Computed values

ZB GaAs, manganese replacing gallium, charge -1, spin 5/2, about Td symmetry, nucleus: As with 3 Ga at 2.42 Å and 1 Mn at 2.51 Å, 2.51 Å from the atom with the most spin, mean of 4 alike / DD-PBE0 on HSE06 geometries (remark: the isotropic part lacks core polarization) / isotropic part of the ⁷⁵As hyperfine interaction: 6.14 MHz / axial hyperfine interaction parameter b for ⁷⁵As (where A∥ = a + 2b): -0.40 MHz